Computed values

formula  space group  system  theory  remark  result
KLi$_{4}$NbO$_{5}$  P-1  $\mathrm{Mg_{Li}}$, 2i Wyckoff site with reduced coordinates (0.16, -0.0, 0.38)  r2SCAN with HSE06 band edges  -  ZPL (h⁺ capture at q = 0) 4.66 eV; lattice relaxation energy for hole capture by the 0 charge state 0.68 eV; mean phonon energy E$_{ph}$ for capture of a hole by the 0 charge state 82 meV; lower-bound estimate of the Huang–Rhys parameter S for hole trapping in charge state 0 8.3; classical barrier height E$_{b}$ for nonradiative h⁺ capture at q = 0 5.77 eV; vertical emission energy for radiative hole capture by the 0 state 3.98 eV
beta-Ga2O3  C2/m  N on O's site next to Zr on Ga's site  PBE0  N_O–Zr_Ga(+5) may not be converged; the host may rearrange around N_O–Zr_Ga(+5)  (5+/2+) thermodynamic transition level above the valence band edge 0.85 eV
gallium mononitride (GaN)  -  $\mathrm{Be_{Ga}}$-$\mathrm{P_{N}}$ complex  HSE06  Be_Ga–P_N(+5) can rearrange into a lower defect; Be_Ga–P_N(+5) has rearranged away from the named sites; Be_Ga–P_N(+5) may not be converged; Be_Ga–P_N can rearrange into a lower defect  total magnetization for charge state q = +5 0 μB
LaAsTe  Pnma  (102) surface plane, top layer a half-occupied layer of As, then As  r2SCAN+rVV10  -  workfunction 4.67 eV